Within r²SCAN, TiMoCo6 (I4/mmm) is found to have a density of states N(E) averaged over approximately EF ± 0.4 eV of 0.879 states/eV per atom.
In the lab, Cd0.75Hg0.25Te (alloy, F-43m) shows an optical gap of 1.15 eV (film, electrodeposited as x = 0.72, annealed at 300 C with Hg loss, optical absorption). Within r2SCANh, Cd₃HgTe₄ (Pmm2) is found to have a calculated E_gap of 1.15 eV.
Pt7Ni (Fm-3m) (spins alternating (111) planes) was studied in BEEF-vdW, where its total magnetic moment per atom equals 0.00 μ_B/atom.
Ni₄Cu₃Zn (I4/mmm) was studied in GGA-PBEsol, where its average volume per atom equals 11.0 A^3/atom.
Within HSE, Hf₂RuPdP₂ (Ama2) is found to have a calculated E_gap of 1.40 eV.
RbK4CuSb2 (R-3m) was studied in GGA-PBEsol, where its electron effective mass equals 0.19 m₀.
Within r²SCAN, KNaCu₂S₂ (Pnnm) is found to have an electron effective mass of 0.18 m₀.
Within r²SCAN, Al₆AsS₄ (Cmcm) (remark: without LO-TO splitting) is found to have a top zone-centre optical mode of 433 cm^-1.